- HfWO4 (P-1): r2SCAN formation energy per atom -2.9 eV/atom
- Hf6C (P-31m): LDA formation energy per atom -0.2 eV/atom
- Fe3Co4Si (I4/mmm): PBEsol formation energy per atom -0.2 eV/atom
- La3Ni2Ga3 (C2/m): r2SCAN formation energy per atom -0.6 eV/atom
- K2MgZnF6 (Fm-3m): r²SCAN+rVV10 formation energy per atom -3.3 eV/atom
- La12Y11GaO24(O2)12 (Cm): r2SCAN formation energy per atom -3.1 eV/atom
- N4S4O2 (P21/c): r²SCAN+rVV10 formation energy per atom 0.1 eV/atom
- Co4Pt12Si16H (Pm), without spin polarization: r2SCAN formation energy per atom -0.6 eV/atom
- Mg3Au (P63/mmc): r2SCAN formation energy per atom -0.4 eV/atom
- tristrontium aluminate (C2/c): r2SCAN formation energy per atom -3.2 eV/atom; vs experimental value: Sr3Al2O6 (Pa-3): formation enthalpy -844.79 kcal/mol (298 K)
- Dy2Zr2N3 (C2/m): r2SCAN formation energy per atom -1.7 eV/atom
- Hf2RuOs (Fm-3m): r²SCAN+rVV10 formation energy per atom -0.8 eV/atom
- Bi8In4Nb3TcO28 (P1): r2SCAN formation energy per atom -1.8 eV/atom
- Pt9Ag17As (R3m): r2SCAN formation energy per atom 0.0 eV/atom
- AgSbTe (C2/m): r2SCAN formation energy per atom 0.0 eV/atom
- β′-molybdenum trioxide: r²SCAN+U+rVV10 formation energy per atom -1.9 eV/atom; vs experimental value: MoO3 (orthorhombic MoO3 type, Pnma): formation enthalpy -180.3 kcal/mol (298 K)
- Pb8Zr7WO24 (Pm-3m): r²SCANh formation energy per atom -2.5 eV/atom
- KPtSn2 (Cmcm): r2SCAN formation energy per atom -0.5 eV/atom
- Bi5Ta3O15 (Pnc2): r²SCAN+rVV10 formation energy per atom -2.2 eV/atom
- GdSI (Pmmn): r²SCAN+rVV10 formation energy per atom -2.0 eV/atom
- Nb5GaSn2 (I4/mcm): r²SCAN+rVV10 formation energy per atom -0.3 eV/atom
- Gd8BiAl7O24 (P-1): r2SCAN formation energy per atom -3.4 eV/atom
- CaThSb2 (R-3m): r²SCAN+rVV10 formation energy per atom -1.2 eV/atom
- La3SiCl3 (I4132): r²SCAN+rVV10 formation energy per atom -2.0 eV/atom